CO₂-III, at 2 GPa; HSE06+D3 (remark: doubtful: two programs disagree under rVV10); change in volume: -15.10 %
Cr3Mo3Si2 [R-3], at 7.5 GPa; DFT-r2SCAN; change in volume: -2.649 %
V₁₀MnCuSi₄ [I-42m], at 5 GPa; DFT-r2SCAN; change in volume: -2.256 %
AgCuAl₂S₄ [I-42m], at 10 GPa; DFT-HSE06; change in volume: -9.811 %
PtAu2AgIn2 [R3m], at 1.5 GPa; DFT-r2SCAN; change in volume: -1.492 %
Hg₂Cd₄S₃Se₃ [P3m1], at 2 GPa; DFT-HSE06; change in volume: -3.335 %
SrAu₅Zn [I-4m2], at 2.5 GPa; DFT-r2SCAN; change in volume: -2.228 %
ordered W₀.₅Mo₀.₅O₃ [P4/mmm], at 7.5 GPa; DFT-r2SCAN; change in volume: -2.861 %
ZrPd₈ [I4/mmm], at 2 GPa; DFT-r2SCAN; change in volume: -1.060 %
In₃Se₄ [R-3m], at 1 GPa; r²SCAN+D3(BJ); change in volume: -2.429 %
Sc₈Fe₃RuPd₄ [I4/mmm], at 3 GPa; DFT-r2SCAN; change in volume: -2.213 %
Ti₃S₄SeTe [P3m1], at 4 GPa; r²SCAN+D3(BJ); change in volume: -7.816 %
SrMg₂InGe [I4mm], at 1.5 GPa; DFT-r2SCAN; change in volume: -3.058 %
V₄Mo₃Ru₂ [P-3m1], at 8 GPa; DFT-r2SCAN; change in volume: -2.873 %
MgMnTeO₆ [P312], at 6 GPa; DFT-PBEsol (remark: not the ground state); change in volume: -4.289 %
Cd₃PtGa₃Ge₂ [P-62m], at 9 GPa; DFT-r2SCAN; change in volume: -8.535 %
ordered MoReS₁.₅Te₂.₅ [P3m1], at 1.5 GPa; r²SCAN+rVV10; change in volume: -3.596 %
HfTaGe [P4/nmm], at 7.5 GPa; DFT-r2SCAN; change in volume: -3.941 %
Sn₁₃C [I-4m2], at 4 GPa; DFT-r2SCAN; change in volume: -6.902 %
InGa4PAs4 [R3m], at 6 GPa; DFT-HSE06; change in volume: -6.620 %
NaBrF₂ [R-3m], at 5 GPa; DFT-HSE06; change in volume: -12.70 %
H₆VO₃F₃ [R3m], at 1.5 GPa; DFT-PBEsol; change in volume: -7.830 %
Ti₄RuFe₃ [I4/mmm], at 6 GPa; DFT-r2SCAN; change in volume: -2.672 %
CoNi₄Al₅ [P3m1], at 8 GPa; DFT-PBEsol; change in volume: -4.931 %